| Crystal | System | Functional | Result |
|---|---|---|---|
| gaseous Al(O2CH) | name: (formato)aluminium | ωB97X-D3(BJ) | Al-O distance (center to ligand) 2.032 Å; O-Al-O angle 65 degrees |
| first transition state in the aqueous cleavage of the Al-O bond of Al(OH)2(H2O)-OSi(OH)3 (a cluster model of a silicate of Al) by H2O2 (keeping its O-O bond) | 3 further explicit waters, etchant at 1 mol/L, a path on which the metal first binds the new group; at this point: Al-O forms | B3LYP-D4/C-PCM | Al-O distance (bond to the leaving group) 1.734 Å; magnitude of the imaginary frequency 64 cm-1; Al-O distance (forming bond) 2.737 Å; angle between the forming bond and the bond to the leaving group 82 degrees |